Q: What does the study of adsorption in HSE06 (starting from r2SCAN's structures) give for the (10-11) ReAu5Bi3Sb3As6 surface (space group P-3)?
A: The adsorption energy of COOH by HSE06 is -0.52 eV.